DFT results

HSE gives rhombohedral Y2SiTe (R-3m) a mass density of 5.07 g/cm3 and an E_compound − E_competing phases of 16 meV/atom. r²SCAN+rVV10 gives chalcopyrite GaAlAs2 (I-42d) an E_f of -0.52 eV atom⁻¹. r²SCAN gives monoclinic Er2Te4O11 (C2/c) a mass density of 6.99 g/cm3 and an E_compound − E_competing phases of -11 meV/atom. r²SCAN gives the (10-10) surface of hexagonal InTi4N3 (P63/mmc) (remark: on (10−10), next to Ti) an activation barrier Ea for H2(ads) dissociation calculated with the r2SCAN functional of 0.17 eV, a r2SCAN dissociative adsorption energy of H2 (adjacent fragments) of -1.14 eV and an ETS for H2 dissociation in r2SCAN of -0.09 eV. r²SCAN predicts that CuPt-ordered In0.5Ga0.5P (R3m) has a net spin moment of 0.00 μB/atom. r²SCAN gives the (010) surface of orthorhombic SrAg2GeTe4 (I222) a non-dissociative H2 adsorption energy with the r2SCAN functional of -0.06 eV. r²SCAN+rVV10 predicts that the (102) surface of CuAuInAlTe4 (I-4) has a surface formation energy of 0.43 J/m². the study of a defect (r²SCAN+rVV10, against HSE06's band edges) predicts that a Li interstitial defect in monoclinic ordered Bi2Se0.5S2.5 (C2/m) has a defect formation energy E_f (EF at midgap, most favorable chemical potentials) of -1.00 eV and a formation energy of the interstitial with the Fermi level at midgap, referenced to the pure element of -2.99 eV. optB86b-vdW predicts that monoclinic GeSiSe3 (C2/m) has an E_f of -0.29 eV atom⁻¹. r²SCAN+rVV10 gives orthorhombic Rb2Zn3S4 (Ibam) a mass density of 3.90 g/cm3, an E_compound − E_competing phases of -28 meV/atom and an atomization energy per atom of 3.27 eV atom⁻¹. r²SCAN+U predicts that the (101) surface of olivine-type LiMnAsO4 has a surface formation energy of 0.68 J/m². r²SCAN gives RbMo3S3 (P63/m) a net spin moment of 0.00 μB/atom. r²SCAN predicts that rhombohedral Th4C2O (R-3m) has a V/N of 20.8 Å³ per atom. GGA-PBEsol gives the (111) surface of tetragonal Nb3B2 (P4/mbm) a surface formation energy of 3.35 J/m². r²SCAN gives a single phosphorus impurity atom in orthorhombic ordered Zr0.25Ti0.75N (Cmmm) a solution energy of P on the N site of 0.70 eV, an E_sol(P_N) at the solubility limit of 2.83 eV and a volume change per P atom substituting for N of 11.6 Å³. GGA-PBEsol gives tetragonal Zr3Si (P42/n) a modulus of elasticity in shear of 57 GPa and a tensile modulus of 148 GPa.